According to DFT (r2SCAN), CaMg5As4 (space group P-3m1) (+2% biaxial strain in the (0001) plane, other dimensions held) has a hole mass (harmonic mean over directions) of 0.256 m_e, an energy relative to the unstrained cell of 8.062 meV/atom and a mean in-plane stress, positive in tension of 2.820 GPa. According to PBEsol+D3, Ag2ZnSiS4 (space group Pc) (+0.5% uniaxial strain along [001]) has a hole mass (harmonic mean over directions) of 0.904 m_e. According to TASK, VRbBr6 (space group F-43m) (remark: doubtful) has a hole mass (harmonic mean over directions) of 1.695 m_e. At the r2SCAN+rVV10 level, Sc2AsSbO8 (space group Cmmm) shows a hole mass (harmonic mean over directions) of 1.788 m_e. According to PBEsol+D3(BJ), Al4GaNP4 (space group Imm2) (+1% uniaxial strain along [001]) has a hole mass (harmonic mean over directions) of 0.433 m_e. According to DFT (LDA), Cu3YLa2O6 (space group C2/m) (+3% biaxial strain in the (001) plane, other dimensions held) has a hole mass (harmonic mean over directions) of 1.726 m_e. At the mBJ level, NbHf2ScO8 (space group I-4m2) (on the lattice of AlHf2NbO8) shows a hole mass (harmonic mean over directions) of 3.917 m_e. At the r2SCAN+D3(BJ) level, C2H7NS (space group Cc) (at 4.5 GPa) shows a hole mass (harmonic mean over directions) of 1.310 m_e. At the MVS level, KLiTlP (space group R3m) shows a hole mass (harmonic mean over directions) of 0.653 m_e. At the DFT (r2SCAN) level, YGa2AlN4 (space group C2/m) (remark: doubtful) shows a hole mass (harmonic mean over directions) of 0.605 m_e. At the rVV10 level, C2N2Te3 (space group Pnma) (remark: doubtful) shows a hole mass (harmonic mean over directions) of 0.724 m_e. At the r2SCAN+D3(BJ) level, C5N4 (space group R3c) (+3% biaxial strain in the (11-20) plane) (remark: doubtful: two programs disagree under rev-vdW-DF2) shows a hole mass (harmonic mean over directions) of 2.939 m_e. At the rVV10 level, C4I2F6Te (space group C2/c) (remark: doubtful) shows a hole mass (harmonic mean over directions) of 4.015 m_e. At the r2SCAN+rVV10 level, Ge6SnSe8 (space group R-3) (+2.4% shear strain between [1-100] and [0001]) (remark: doubtful) shows a hole mass (harmonic mean over directions) of 0.902 m_e. According to DFT-PBEsol, Cd2Pb3S3Se2 (space group Imm2) has a hole mass (harmonic mean over directions) of 1.637 m_e. At the DFT (r2SCAN) level, LiNi2IO6 (space group R3) (remark: doubtful) shows a hole mass (harmonic mean over directions) of 3.134 m_e. According to TASK, rock-salt SrO (space group Fm-3m) (+3% biaxial strain in the (110) plane, other dimensions held) has a hole mass (harmonic mean over directions) of 1.018 m_e. At the r2SCAN+rVV10 level, C5FeO5 (space group C2/c) (remark: doubtful) shows a hole mass (harmonic mean over directions) of 5.971 m_e. At the vdW-DF3-opt2 level, C2H9N11O8 (space group C2/c) shows a hole mass (harmonic mean over directions) of 5.618 m_e. According to MS-PBEl, HgBe3S4 (space group P-43m) has a hole mass (harmonic mean over directions) of 0.523 m_e. According to DFT-PBEsol, Al2Ti2O7 (space group C2/c) (remark: doubtful) has a hole mass (harmonic mean over directions) of 2.803 m_e. According to mTASK, C26H26S2 (space group P-1) (at 1 GPa) (remark: doubtful) has a hole mass (harmonic mean over directions) of 1.790 m_e. At the TASK level, CaBa2NAs (space group P4/mmm) shows a hole mass (harmonic mean over directions) of 0.434 m_e. At the PBEsol+D3(BJ) level, C2H6N4Se2 (space group P2_1/c) shows a hole mass (harmonic mean over directions) of 1.364 m_e.